Calculations on TlAuPd2 [P4/mmm, No. 123] with WC yield a calculated E_gap of 0.00 eV.